When magnesium germanium arsenide [P4₁2₁2, tetragonal] is calculated with r2SCAN+rVV10, the energy of formation is -0.3 eV per atom. When Fe₂FrCl₇ [Pnma, orthorhombic] is calculated with r2SCAN+U, the energy of formation is -1.3 eV per atom. We ran r2SCAN meta-GGA on Mo₄As₃ [C2/m, monoclinic] and found that its energy of formation is -0.2 eV per atom. We ran r2SCAN+rVV10 on Cd₃Hg₂Se₅ [R3̄m, rhombohedral] and found that its energy of formation is -0.4 eV per atom. We ran r2SCAN+rVV10 on In₂BaSb₂ [R3̄m, rhombohedral] and found that its energy of formation is -0.7 eV per atom. We ran r2SCAN+rVV10 on Mo₂Cr₂Te₅ [P6₃/mmc, hexagonal] and found that its energy of formation is -0.2 eV per atom. When Ta₃NaO₆ [Immm, orthorhombic] is calculated with r2SCANh, the energy of formation is -2.8 eV per atom. We ran r2SCAN meta-GGA on Ni₂Mn₃Si [Fd3̄m, cubic] and found that its energy of formation is -0.4 eV per atom. When TiZrGe₂N₅ [P2₁/m, monoclinic] is calculated with r2SCAN meta-GGA, the energy of formation is -0.9 eV per atom. When TaMgSbO₆ [P4₂nm, tetragonal] is calculated with r2SCAN+rVV10, the energy of formation is -2.6 eV per atom. When Ag₃ScSb₂ [P4/nmm, tetragonal] is calculated with r2SCAN+rVV10, the energy of formation is -0.3 eV per atom. We ran r2SCAN+rVV10 on SnBi₂S₅ [Pmn2₁, orthorhombic] and found that its energy of formation is -0.4 eV per atom.